formula  symmetry  system  functional  remark  result
zeta phase FeZn13(100) surface  -  outermost layer Zn, subsurface 2 Zn  r2SCAN  -  magnetic moment within the atomic spheres of the uppermost Fe atoms 2.40 μ_B
PrVGe3  P63/mmc  (0001) surface, ending in half a plane of V over PrGe3  r2SCAN  4f moments left out  magnetic moment within the atomic spheres of the uppermost V atoms 1.88 μ_B
Fe3Pd4(31-1) surface  No. 12  outermost layer Fe3Pd4, subsurface Fe3Pd4  r2SCAN  -  magnetic moment within the atomic spheres of the uppermost Pd atoms 0.28 μ_B; magnetic moment within the atomic spheres of the uppermost Fe atoms 3.38 μ_B
Tutton salt Rb2Ni(SeO4)2·6H2O(100) surface  -  outermost layer O, subsurface O and RbH3  r²SCAN+U  -  magnetic moment within the atomic spheres of the uppermost Ni atoms 1.73 μ_B
Ba5In2Al2IrO13Cl(11-20) surface  No. 194  outermost layer 4 O, subsurface Ba5In2Al2IrO5Cl  r2SCAN  -  magnetic moment within the atomic spheres of the uppermost Ir atoms 0.79 μ_B
hexagonal close-packed yttrium(10-11) surface  -  outermost layer Y, subsurface Y  r2SCAN  -  magnetic moment within the atomic spheres of the uppermost Y atoms 0.52 μ_B
MnIr5(001) surface  No. 10  outermost layer 2 Ir, subsurface MnIr  r2SCAN  -  magnetic moment within the atomic spheres of the uppermost Mn atoms 3.54 μ_B
Y2In  P63/mmc  (11-20) surface, ending in Y2In over Y2In  r2SCAN  -  magnetic moment within the atomic spheres of the uppermost Y atoms 0.23 μ_B
Mn2O(BO3)  No. 14  (11-1) surface plane, outermost layer O, subsurface OB  r²SCAN+U  -  magnetic moment within the atomic spheres of the uppermost Mn atoms 3.99 μ_B
BiFe(SeO3)3  P212121  (001) surface, ending in Se over O  r²SCAN+U  -  magnetic moment within the atomic spheres of the uppermost Fe atoms 3.78 μ_B
Sc6CoAl2(10-10) surface  No. 189  outermost layer Sc, subsurface Al  r2SCAN  -  magnetic moment within the atomic spheres of the uppermost Co atoms 0.93 μ_B
Ag2MnCr2Se6(010) surface  No. 12  outermost layer CrSe2, subsurface Ag  r2SCAN  -  magnetic moment within the atomic spheres of the uppermost Cr atoms 2.98 μ_B; magnetic moment within the atomic spheres of the uppermost Mn atoms 3.48 μ_B
TiNbFe4(100) surface  No. 216  outermost layer half a layer of Ti, subsurface 2 Fe  r2SCAN  -  magnetic moment within the atomic spheres of the uppermost Ti atoms 1.22 μ_B; magnetic moment within the atomic spheres of the uppermost Fe atoms 2.85 μ_B; magnetic moment within the atomic spheres of the uppermost Nb atoms 0.81 μ_B
Rb8Fe2O7  P21/c  (100) surface, ending in O over Rb  r²SCAN+U  -  magnetic moment within the atomic spheres of the uppermost Fe atoms 3.62 μ_B
NiTa3S6  P6322  (10-10) surface, ending in half a plane of Ta2S4 over NiTa2S4  r2SCAN  -  magnetic moment within the atomic spheres of the uppermost Ni atoms 0.77 μ_B
SrVO3(11-1) surface  No. 11  outermost layer O, subsurface 2 O  r²SCAN+U  -  magnetic moment within the atomic spheres of the uppermost V atoms 0.71 μ_B
SrLa2RhO6(010) surface  No. 14  outermost layer O, subsurface O and LaO  r2SCAN  -  magnetic moment within the atomic spheres of the uppermost Rh atoms 0.51 μ_B
MnGaSe3(102) surface  No. 62  outermost layer Se, subsurface Se  r2SCAN  -  magnetic moment within the atomic spheres of the uppermost Mn atoms 3.91 μ_B
La2AgF8  C2/m  (010) surface, ending in F over La  r2SCAN  -  magnetic moment within the atomic spheres of the uppermost Ag atoms 0.57 μ_B
La4V5Si4O22(010) surface  No. 12  outermost layer half a layer of V2O12, subsurface La4V3Si4O10  r2SCAN  -  magnetic moment within the atomic spheres of the uppermost V atoms 1.59 μ_B
CuNiO2(110) surface  No. 12  outermost layer O, subsurface CuNi  r²SCAN+U  -  magnetic moment within the atomic spheres of the uppermost Cu atoms 0.43 μ_B; magnetic moment within the atomic spheres of the uppermost Ni atoms 1.59 μ_B
Gd5Ir2(001) surface  No. 15  outermost layer GdIr, subsurface Gd  r2SCAN  -  magnetic moment within the atomic spheres of the uppermost Gd atoms 7.17 μ_B
Li2CoSiO4  Pna21  (210) surface, ending in 2 Li over 2 O  r²SCAN+U  -  magnetic moment within the atomic spheres of the uppermost Co atoms 2.42 μ_B
Mg2NiTa2O8(100) surface  No. 15  outermost layer half a layer of Ni, subsurface O  r²SCAN+U  -  magnetic moment within the atomic spheres of the uppermost Ni atoms 1.58 μ_B